| compound | case | method | remark | shortest edge of the pseudocubic cell [Å] | middle edge of the pseudocubic cell [Å] | longest edge of the pseudocubic cell [Å] |
|---|---|---|---|---|---|---|
| Sr-doped polar orthorhombic HfO2 (Pca2₁) with Sr on 6.25% of cation sites and charge-compensating vacancies on 3.12% of O sites | epitaxial constraint: polar phase (001), biaxial strain 0%, orientation of lowest energy for this phase, 1 SQS, Hf30Sr2O62 | r²SCAN | not checked against measurements | 5.036 | 5.110 | 5.274 |
| Ti-alloyed polar Pca2₁ ZrO2 with Ti on 12.5% of cation sites | epitaxial constraint: polar phase (001), biaxial strain 0%, orientation of lowest energy for this phase, 1 SQS, Zr28Ti4O64 | PBEsol | not checked against measurements | 5.007 | 5.044 | 5.241 |
| antipolar orthorhombic (Pbca) HfO2 with La on 6.25% of the cation sites and compensating vacancies on 1.56% of the O sites, with the dopants filling adjacent cation planes in turn, normal to the polar phase's b axis | stress-free, Hf30La2O63 cell | PBEsol | not checked against measurements | 5.022 | 5.088 | 5.247 |
| P42/nmc tetragonal HfO2:C (3.12% of anion sites) with charge-compensating V_O (3.12% of O sites) | Hf32C2O60 periodic cell, no epitaxial constraint, relaxed lattice | r²SCAN+rVV10 | not checked against measurements; the tetragonal cell is distorted, and is tetragonal only on average | 5.066 | 5.080 | 5.140 |
| Mg-doped polar orthorhombic Hf0.5Zr0.5O2 (Pca2₁) with Mg on 6.25% of cation sites and charge-compensating vacancies on 3.12% of O sites | epitaxial constraint: polar phase (111), biaxial strain 0%, orientation of lowest energy for this phase, 1 SQS, Hf15Zr15Mg2O62 | LDA | not checked against measurements | 5.008 | 5.016 | 5.176 |
| Sc-substituted Pbca ZrO2 (antipolar orthorhombic), Sc/(all cations) = 12.5%, compensating O vacancy site fraction = 3.12% | epitaxial constraint: polar phase (001), biaxial strain -2%, orientation of lowest energy for this phase, 1 SQS, Zr28Sc4O62 | PBEsol | not checked against measurements | 4.952 | 5.114 | 5.235 |
| non-polar orthorhombic (Pbcn) Hf0.5Zr0.5O2 with N on 1.56% of the anion sites and F on 1.56% of the anion sites | fully relaxed, single Hf16Zr16O62NF SQS | PBEsol | not checked against measurements | 4.954 | 5.200 | 5.687 |
| centrosymmetric orthorhombic (Pbcn) HfO2 with Ba dopants on 6.25% of the metal sites and dopant-compensating vacancies on 3.12% of the O sites | epitaxial constraint: polar phase (111), biaxial strain +2%, orientation of lowest energy for this phase, 1 SQS, Hf30Ba2O62 | r²SCAN | not checked against measurements | 5.069 | 5.247 | 5.481 |
| antipolar orthorhombic (Pbca) Hf0.5Zr0.5O2 co-doped with 3.12 cat.% Sr and 6.25 cat.% Ta | fully relaxed, single Zr15Hf14Ta2SrO64 SQS | PBEsol | not checked against measurements | 5.014 | 5.068 | 5.239 |
| antipolar orthorhombic (Pbca) ZrO2 co-doped with 6.25 cat.% Ba and 12.5 cat.% Ta | fully relaxed, single Zr26Ta4Ba2O64 SQS | r²SCAN | not checked against measurements | 5.076 | 5.130 | 5.298 |
| Ga-doped polar orthorhombic ZrO2 (Pca2₁) with Ga on 6.25% of cation sites and charge-compensating vacancies on 1.56% of O sites | epitaxial constraint: polar phase (001), biaxial strain -1%, orientation of lowest energy for this phase, 1 SQS, Zr30Ga2O63 | r²SCAN+rVV10 | not checked against measurements | 5.000 | 5.109 | 5.208 |
| antipolar orthorhombic Pbca ZrO2 | ε_xx = ε_yy = -3% referred to the polar phase's (011) plane, this phase's own lowest-energy orientation | r²SCAN+rVV10 | not checked against measurements | 5.047 | 5.070 | 5.113 |
| antipolar orthorhombic (Pbca) Hf0.5Zr0.5O2 with Al on 3.12% of the cation sites, Sc on 3.12% of the cation sites and compensating vacancies on 1.56% of the O sites | stress-free, one quasi-random Hf15Zr15AlScO63 cell | PBEsol | not checked against measurements | 5.000 | 5.056 | 5.216 |
| antipolar o-HfO2 (Pbca) with Ce substituted at 12.5% of the cation sites | epitaxial constraint: polar phase (111), biaxial strain 0%, orientation of lowest energy for this phase, 1 SQS, Hf28Ce4O64 | PBEsol | not checked against measurements | 5.064 | 5.106 | 5.256 |
| non-polar orthorhombic (Pbcn) ZrO2 with Sc on 3.12% of the cation sites and Cl on 1.56% of the anion sites | stress-free, one quasi-random Zr31ScO63Cl cell | PBEsol | not checked against measurements | 4.991 | 5.216 | 5.691 |
| centrosymmetric orthorhombic (Pbcn) HfO2 with In dopants on 6.25% of the metal sites and dopant-compensating vacancies on 1.56% of the O sites | epitaxial constraint: polar phase (001), biaxial strain -2%, orientation of lowest energy for this phase, 1 SQS, Hf30In2O63 | r²SCAN+rVV10 | not checked against measurements | 4.928 | 5.127 | 5.703 |